Simulation summary

surface step AlH2(N(CH3)3)* → AlH(N(CH3)3)* + H* on the Al-terminated Al3Ti(110) surface by rev-vdW-DF2 (remark: this method missed its lab check) => transition-state energy relative to the adsorbed reactant 0.42 eV
amorphous WO3 (a proxy for native W oxide) versus amorphous HfO2 at OH surface densities of 4.1 and 6.7 nm⁻² respectively, initial uptake of tetrakis(dimethylamido)hafnium after the inhibitor acetylacetone (enol) (100 Pa; a layer with a one-molecule gap in each cell wherever it stays), precursor partial pressure 10 Pa by transition-state theory on optB88-vdW//r²SCAN+rVV10 (no better than guessing on published processes) (remark: r2SCAN+rVV10 missed its lab check on sticking probabilities; first steps on ideal surfaces, not a film's selectivity; one patch of a glass that a learned potential made; the limits are for a further step that takes 1 s or no time; this approach missed its lab check on selectivity; uptake on HfO2 is rough; uptake on oxidised W is rough) => lower limit of log10 of the uptake rate on oxidized W over that on HfO2 at 150 °C 4.8, lower limit of log10 of the uptake rate on oxidized W over that on HfO2 at 250 °C 5.9, lower limit of log10 of the uptake rate on oxidized W over that on HfO2 at 350 °C 6.6, upper limit of the common logarithm of the ratio of the uptake rate on oxidized tungsten to that on HfO2 at 150 °C 15.5, upper limit of the common logarithm of the ratio of the uptake rate on oxidized tungsten to that on HfO2 at 250 °C 14.5, upper limit of the common logarithm of the ratio of the uptake rate on oxidized tungsten to that on HfO2 at 350 °C 13.8
wurtzite Al0.67Sc0.33N with 16.7% La on the cation sublattice, (0001) film biaxially strained by -2%, one Al24Sc16La8N48 SQS, P reversal in 48 f.u., lowest path found, path unconstrained by DFT-LDA (remark: not checked against measurements) => energy barrier for polarization reversal 38.7 meV per formula unit
bare W(110) surface, 1,3-dimethylimidazol-2-ylidene adsorbed, 1.13 nm² surface unit cell by transition-state theory on optB88-vdW//r²SCAN+rVV10 (remark: not checked against measurements) => Arrhenius parameter Ea of molecular desorption at 250 °C 3.41 eV, log10[k_des,mol (s⁻¹)] at 150 °C -21.2, log10[k_des,mol (s⁻¹)] at 250 °C -13.4, log10[k_des,mol (s⁻¹)] at 350 °C -8.2, log10[k_des,mol (s⁻¹)] at 450 °C -4.4
HfO2/SiO2 on Si(001), O atom (bonded to 2 Si at 1.61 to 1.64 Å with an angle of 125°; 2.4 Å into the amorphous SiO2 from the SiO2/HfO2 interface nearest the channel's lower face) in a stack by r²SCAN ΔSCF on HSE06 geometries (remark: atoms' shifts narrowly missed their lab check; one small model of the interface) => O 1s binding energy shift with respect to the average peak position within the amorphous SiO2 on the upper surface of the channel -0.25 eV
the reaction Ni(CH2CHCH2)2* → Ni(CH2CHCH2)(CH2CCH2)* + H* on Ni-terminated δ-Ni2Si(100) (axes b < a < c) by r²SCAN+rVV10//rev-vdW-DF2 (remark: the same calculation in rev-vdW-DF2 missed its lab check) => transition-state energy relative to the adsorbed reactant 0.80 eV, apparent activation energy relative to the gas-phase reactant -2.40 eV
diffusion of the Al vacancy along the Σ5 (310)[001] symmetric tilt grain boundary in θ-CuAl2 by r²SCAN (remark: not checked against measurements) => migration barrier along [001] 0.29 eV, migration barrier along [1-30] 1.40 eV, excess migration barrier over bulk for the easiest direction -0.26 eV, migration barrier in the easiest direction minus the bulk's, plus the segregation energy -1.09 eV
(001)-oriented polar orthorhombic Hf0.5Zr0.5O2 (space group Pca2_1) between short-circuited titanium-terminated TiN(111) electrodes, 8 cation planes thick, ordered alloy, rock-salt TiN strained to fit the film, abrupt single-domain model, polarization counted from cubic fluorite, with 1/2 F added for each outermost cation at its top interface, polarized away from the top interface, planes counted from the interface that the polarization points away from by r²SCAN+rVV10 (remark: not checked against measurements) => average cation Bader charge in cation layer 1 2.41 e, average cation Bader charge in cation layer 2 2.67 e, average cation Bader charge in cation layer 3 2.67 e, average cation Bader charge in cation layer 4 2.67 e, average cation Bader charge in cation layer 5 2.67 e, average cation Bader charge in cation layer 6 2.63 e
Si(100)-(2×1), with one H on each dimer atom, etch step (*Si)SiF3 + HCl(g) → *SiH + SiClF3(g) (HCl breaking the last Si-Si back bond; once the site has reacted with 2 HF), 1.18 nm² cell by r²SCAN+rVV10 (remark: not checked against measurements; a better way to the gas may need less; other bonds change too; the product probably lies well above its usual form) => E_des of the gaseous product 0.34 eV
one Ne atom on free-standing pristine monolayer 1T-PtSe2 by transition-state theory on RPBE-D3(0) on r²SCAN+rVV10 geometries (remark: not checked against measurements; bonds of the sheet break open; may not be converged; rough, by a factor of ten or more; no tunnelling) => base-10 logarithm of the membrane-crossing rate per opening in s⁻¹ from the gas phase at 1 bar and 25 °C -90.6, base-10 logarithm of the membrane-crossing rate per opening in s⁻¹ from the gas phase at 1 bar and 400 °C -36.6
HCOOH* + O* → HCOO* + OH* on Ru(0001) by harmonic transition-state theory on optB88-vdW//rev-vdW-DF2 (remark: the same calculation in rev-vdW-DF2 missed its lab check on barriers) => base-10 logarithm of the per-site forward rate constant in s⁻¹ at 200 °C and unit coverages 9.4, base-10 logarithm of the per-site forward rate constant in s⁻¹ at 300 °C and unit coverages 10.1, base-10 logarithm of the per-site forward rate constant in s⁻¹ at 400 °C and unit coverages 10.6, log10 of the reverse rate constant in s⁻¹ at 300 °C, per site at unit coverages 7.1
fluorinated β-Ga2O3(010), θ(F) = 11.6 nm⁻², reaction GaI2* + F* + SiI4(g) → GaI3* + SiFI3(g) at a top Ga atom (originally bonded to 3 F and 2 O), surface unit cell of 1.37 nm² by ωB97M-V//r²SCAN+rVV10 (remark: not checked against measurements; a state may be metastable; the surface is metastable, as it has a lower form) => energy of reaction for ligand uptake -0.65 eV
MoOCl4 on H-precovered Mo(110) (10.7 H/nm²), 1.12 nm² surface supercell by rev-vdW-DF2 (remark: this method missed its lab check on clean surfaces; an adsorbed state may be short-lived; it may split as it lands) => Ead (negative = bound) -4.47 eV, coverage-induced change in adsorption energy from the clean surface (positive if weaker) 1.61 eV
the Al vacancy on Al-terminated D019 Al3Y(10-11), ideal cut, lowest-energy termination by r²SCAN + transition-state theory with r²SCAN vibrations (remark: this method missed its lab check on pure metals' adatoms; uses lower magnetic states in which it wasn't relaxed; this ideal face wouldn't be stable in equilibrium) => log10[Dd (cm²/s)] across [010] at T = 300 °C -16.9, log10 surface mass diffusivity δD [cm³/s], stoichiometric crystal, across [010], 100 °C -36.0, log10 surface mass diffusivity δD [cm³/s], stoichiometric crystal, across [010], 300 °C -26.4, log10 surface mass diffusivity δD [cm³/s], stoichiometric crystal, across [010], 400 °C -23.7
initially bare Ir(111), after adsorbing 3.9 Br per nm², reaction Br(g) → Br(surface), 0.76 nm² cell by RPBE//r²SCAN+rVV10 (remark: r2SCAN+rVV10 missed its lab check) => mean differential reaction energy over the range from zero to this coverage -2.27 eV
fluorinated anatase TiO2(001), with 4.7 terminal F per nm² by r²SCAN+rVV10 (remark: the real surface's reconstruction is left out; a thin slab's edges, which may be those of its other face) => valence band edge energy on the absolute vacuum scale -8.92 eV, CBM vs. vacuum -6.04 eV
the aqueous cleavage of the Si-Si bond of Si(SiH3)2(OH)-SiH3 (a cluster model of silicon) by HF2⁻, 3 further explicit waters, etchant at 1 mol/L, associative path by ωB97M-V/SMD//B3LYP-D4 (remark: this method missed its lab check; no saddle was found, so a constrained structure stands in for it) => TS2 electronic energy referenced to the free reactants (Si-Si bond-breaking step) 14.6 kJ mol⁻¹
gas-phase reaction Hf(NMe2)3(Me-amd) → Hf(NMe2)2(Me-amd) + NMe2, Me-amd: N,N'-dimethylacetamidinato by a collision-limit estimate on PBE0-D3(BJ) (remark: not checked against measurements) => upper-bound log10 k(p→∞) at 200 °C, with k in s⁻¹ -20.2, upper-bound log10 k(p→∞) at 300 °C, with k in s⁻¹ -13.2, upper-bound log10 k(p→∞) at 400 °C, with k in s⁻¹ -8.2
ZnO (space group P63mc) doped with 2.6×10²¹ cm⁻³ F (6.25% of the O sublattice), periodic dopants in the neutral charge state, lattice vectors of the r2SCAN-relaxed undoped host by r²SCAN (remark: the same calculation in HSE06 missed its lab check) => Δm*_opt/m*_opt due to SOC (rigid-band undoped host, same electron count) 0.0 %
interstitial B at the Σ9 (221)[1-10] symmetric tilt grain boundary in fluorite CoSi2, one solute atom per 1.27 nm² by r²SCAN (remark: not checked against measurements) => ground-state-site segregation energy from an interstitial site in bulk CoSi2 (negative if energetically favourable) -1.44 eV
F at the coincidence interface of Mo(110) with β-Si3N4(0001), one solute atom per 1.05 nm², matched at 15:2 surface cells, rotated by 19.5°, Si3N4 strained by 3.6% and 1.5% by r²SCAN (remark: not checked against measurements; an idealized interface, with no sites tried inside the Si3N4; a lower, rearranged form isn't counted; the fracture surfaces are metastable; includes a transfer of charge that parted faces wouldn't have) => E_seg^FS, solute from a bulk substitutional site in Mo to the Si3N4 fracture surface (negative = binding) -6.53 eV
missing oxygen atom near the interface of o-Hf0.5Zr0.5O2(100) on a-SiO2, a-SiO2 side, 3.3 Å from interface 2, site with 2 Si nearest neighbors by r²SCAN (remark: one site in one model; a metastable level in HSE06; the same calculation in HSE06 missed its lab check) => (+2/+1) charge transition level above the VBM of orthorhombic Hf0.5Zr0.5O2 1.22 eV, (+1/0) charge transition level above the VBM of orthorhombic Hf0.5Zr0.5O2 0.11 eV
the gas-phase ligand exchange Cu(iPr-amd) + BH3 → CuH + BH2N(C(CH3)(NCH(CH3)2))(CH(CH3)2), iPr-amd: N,N'-diisopropylacetamidinate by r²SCAN-D4//ωB97X-D3(BJ) (remark: not checked against measurements) => ΔHr(T = 298 K) -101.2 kJ mol⁻¹
(10-10) Al5W surface [P6_322, hexagonal], outer planes as cut: Al3W/Al3W/Al4/AlW at depths of 0.0/1.4/2.8/4.2 Å by r²SCAN+rVV10//rev-vdW-DF2 (remark: not checked against measurements) => vacuum work function 4.23 eV